Simulation summary

The reaction O-H* + B2H6 → O-BH2* + BH3* + H2 (with further changes of bonds) on amorphous Si<sub>2</sub>N<sub>2</sub>O with surface coverages of 1.7 nm⁻² for NH<sub>2</sub>, 3.4 nm⁻² for OH and 3.4 nm⁻² for NH (lateral cell area: 1.18 nm²) was studied in ωB97M-V//r2SCAN+rVV10 (remark: r2SCAN+rVV10 missed its lab check on barriers; a lower path may exist; its edge-sharing tetrahedra may be unusually reactive; one patch of a glass that a learned potential made; other bonds change too; the slab has a lower form), where its activation barrier (from the adsorbed state) equals 0.95 eV and its transition-state energy (relative to the separated reactants) equals 0.53 eV.

The etch step (*Si)2(*SiH)GeF + HF(g) → (*Si)2GeF2 + *SiH2 (HF breaking the Ge-Si dimer bond) on Si<sub>0.5</sub>Ge<sub>0.5</sub>(100)(2×1) with one H per dimer atom (bonded neighbors of one Ge in the initial state: F (1.76 Å), Si (2.40 Å), Si (2.41 Å), Si (2.45 Å), lateral cell area 1.22 nm²) was studied in r2SCAN+rVV10 (remark: this method missed its lab check on barriers; one random arrangement of the alloy), where its activation barrier (from the adsorbed state) equals 1.56 eV, its transition-state energy (relative to the separated reactants) equals 1.08 eV and its reverse barrier equals 1.85 eV.

Within r2SCAN+rVV10, the reaction SiMe2Cl2 → SiC2H6Cl* + Cl* (SiMe2Cl2 = dichlorodimethylsilane) on amorphous Si3N4 with 4.3 NH2 and 4.3 NH per nm² (1.16 nm² cell) (remark: this method missed its lab check on barriers; its edge-sharing tetrahedra may be unusually reactive; one patch of a glass that a learned potential made; the slab has a lower form) is found to have an activation barrier (from the adsorbed state) of 0.81 eV and a transition-state energy (relative to the separated reactants) of 0.24 eV.

The reaction C2F3O2* + H2 → CF3COOH + H* at a full inhibitor layer of CF3COOH (bound by CF3COOH + OH* → C2O2F3* + H2O; 3.6 per nm²) on amorphous Al<sub>2</sub>O<sub>3</sub> film surface with an areal OH density of 7.2/nm² (lateral cell area: 1.11 nm²) was studied in ωB97M-V//r2SCAN+rVV10 (remark: r2SCAN+rVV10 missed its lab check on layers' densities and losses; one patch of a glass that a learned potential made; the slab has a lower form), where its activation barrier (from the adsorbed state) equals 2.04 eV, its transition-state energy (relative to the separated reactants) equals 1.87 eV, its reaction energy (from the separated reactants to the adsorbed products) equals 1.20 eV, its reaction energy (from the separated reactants to the separated products) equals 2.05 eV and its desorption energy of the gaseous product equals 0.86 eV.

Within optB88-vdW//r2SCAN+rVV10, the reaction N-H* + Ru(dmpd)2 → N-Ru(dmpd)* + Hdmpd (Ru(dmpd)2 = bis(2,4-dimethylpentadienyl)ruthenium) on AlN(0001) with 0.75 ML NH<sub>2</sub> + 0.25 ML NH<sub>3</sub> on the surface Al atoms (lateral cell area: 1.00 nm²) (remark: r2SCAN+rVV10 missed its lab check on barriers; a lower path may exist; the polar slab has an unscreened field) is found to have an activation barrier (from the adsorbed state) of 2.48 eV and a transition-state energy (relative to the separated reactants) of 1.61 eV.

Within r2SCAN+rVV10, the reaction Ca-O + H2O → Ca-OH + H-O of one molecule with one Ca-O bond in non-crystalline CaMgSi<sub>2</sub>O<sub>6</sub> (one representative bond of length 2.27 Å between the attacked Ca (bound to 6 O) and the departing O (bound to 1 Si and 2 Ca, at 117° and 135° to the bond)) (remark: barely checked against measurements; a learned potential made the glass; other bonds change too; probably about 0.2 eV too low, to judge by coupled cluster on molecules; the search is unsure in glasses with a metal; includes the molecule's move from another atom, where it may react more easily; the attacked bond doesn't fully break) is found to have an activation barrier (from the molecule's lowest state beside the bond) of 1.94 eV.

The etch step F2(g) → F (on a further Si and a further Si) + F (on a further Si), with the surface's Si-Si parted (the first reaction of F2 near the Ge-Si back bond of (*Si)GeF3; once the site has reacted with 2 F2; Ge in place of the reacting Si atom) on F-terminated Si(100)-(2×1), one F per dimer atom (lateral cell area of 1.18 nm²) was studied in HSE06-D3(BJ)//r2SCAN+rVV10 (remark: r2SCAN+rVV10 missed its lab check on barriers; another bond may react more easily; the saddle may be that of another motion), where its activation barrier (from the adsorbed state) equals 0.10 eV, its transition-state energy (relative to the separated reactants) equals 0.05 eV, its reverse barrier equals 5.42 eV and its overall barrier (largest rise from any state to a later one) equals 0.10 eV.

The reaction Si2H6(g) → SiH3* + SiH3* (dissociative adsorption) at the two atoms of one dimer (bare Si and bare Si) on otherwise hydrogen-covered Si<sub>0.75</sub>Ge<sub>0.25</sub>(001)-(2×1) surface, epitaxially strained to the Si lattice parameter (−1.0%) (2.36 nm² slab cell) was studied in RPBE//r2SCAN+rVV10 (remark: r2SCAN+rVV10 missed its lab check on barriers; one random arrangement of the alloy), where its activation barrier (from the adsorbed state) equals 0.55 eV, its transition-state energy (relative to the separated reactants) equals 0.71 eV, its reverse barrier equals 2.56 eV and its overall barrier (largest rise from any state to a later one) equals 0.71 eV.

Within rev-vdW-DF2//r2SCAN+rVV10, the etch step CH3F(g) → CH3 (on 1 Ge) + F (on 1 Ge) (CH3F breaking its C-F bond) on bare Ge(100) with tilted surface dimers in a p(2×2) arrangement (lateral cell area of 1.28 nm²) (remark: not checked against measurements) is found to have an activation barrier (from the adsorbed state) of 0.50 eV, a transition-state energy (relative to the separated reactants) of 0.19 eV, a reverse barrier of 2.11 eV and an overall barrier (largest rise from any state to a later one) of 0.50 eV.

Within r2SCAN+rVV10, the reaction H* + H* → H2(g) (recombinative desorption) at two neighbouring top atoms (C-H and C-H) on 4H-SiC(000-1) covered with H (0.98 nm² slab cell) (remark: this method missed its lab check on barriers; a spin crossing wasn't calculated) is found to have an activation barrier of 4.51 eV.

The etch step (*O)3Si(NH2) + H2O(g) → (*O)3Si(OH) + NH3(g) (H2O replacing NH2) on α-cristobalite SiO2(101) with 4.9 single silanols per nm² (1.63 nm² cell) was studied in rev-vdW-DF2//r2SCAN+rVV10 (remark: r2SCAN+rVV10 missed its lab check on barriers), where its activation barrier (from the adsorbed state) equals 1.40 eV, its transition-state energy (relative to the separated reactants) equals 0.70 eV and its reverse barrier (from the adsorbed products) equals 1.21 eV.

Within rev-vdW-DF2//r2SCAN+rVV10, the etch step CCl4(g) → CCl3 (on 1 Ru) + Cl (on 1 Ru), where the CCl3 is held only through its Cl, with no bond from its C to the surface (CCl4 breaking its C-Cl bond) on bare RuAl(110) (1.00 nm² cell) (remark: not checked against measurements; its electronic state is in doubt; r2SCAN+rVV10's magnetism here may be an artefact) is found to have an activation barrier (from the adsorbed state) of 0.15 eV, a transition-state energy (relative to the separated reactants) of -1.12 eV and an overall barrier (largest rise from any state to a later one) of 0.25 eV.

Within rev-vdW-DF2//r2SCAN+rVV10, the reaction SiH3CH3(g) → SiH2CH3* + H* (dissociative adsorption) at the two atoms of one dimer (bare Si and bare Si) on clean Si(001)-2×1, with one P atom in the nearest like top site that isn't bonded to the site (2.36 nm² cell) (remark: r2SCAN+rVV10 missed its lab check on barriers) is found to have an activation barrier (from the adsorbed state) of 0.39 eV, a transition-state energy (relative to the separated reactants) of -0.17 eV, a reverse barrier of 2.00 eV and an overall barrier (largest rise from any state to a later one) of 0.39 eV.

The reaction Mg-O + HF → Mg-F + H-O of one molecule with one Mg-O bond in non-crystalline MgSiO<sub>3</sub> (at one 2.02 Å bond picked for a low product, with the attacked Mg bonded to 5 O, and the leaving O to 1 Si and 2 Mg at angles of 91° and 137° to the bond) was studied in r2SCAN+rVV10 (remark: barely checked against measurements; a learned potential made the glass; other bonds change too; probably about 0.2 eV too low, to judge by coupled cluster on molecules; the search is unsure in glasses with a metal; a higher saddle may lie on the way), where its activation barrier (from the molecule's lowest state beside the bond) equals 1.03 eV.

The ligand transfer F* + AlCl(CH3)2 → CH3* + AlFCl(CH3), which hands CH3 to the added Al atom (originally bonded to 5 F) on α-AlF3(01-12) with one added AlF3 unit (1.92 nm² cell) was studied in ωB97M-V//r2SCAN+rVV10 (remark: r2SCAN+rVV10 missed its lab check on barriers; a higher saddle may lie on the way; the barrier may be largely the molecule's release from another site), where its activation barrier (from the adsorbed state) equals 1.92 eV, its transition-state energy (relative to the separated reactants) equals -0.29 eV, its reverse barrier (from the adsorbed products) equals 0.19 eV and its overall barrier (largest rise from any state to a later one, desorption included) equals 2.03 eV.

The ligand transfer F* + HI → I* + HF, which hands I to a top Ga atom (originally bonded to 3 F and 2 O) on surface-fluorinated β-Ga<sub>2</sub>O<sub>3</sub>(010), 11.6 F nm⁻² (lateral cell area of 1.37 nm²) was studied in rev-vdW-DF2//r2SCAN+rVV10 (remark: r2SCAN+rVV10 missed its lab check on barriers; a higher saddle may lie on the way; the saddle covers only a later part of the step; the saddle may be that of another motion; the surface is metastable, as it has a lower form), where its activation barrier (from the start of the path) equals 0.11 eV and its transition-state energy (relative to the separated reactants) equals -0.70 eV.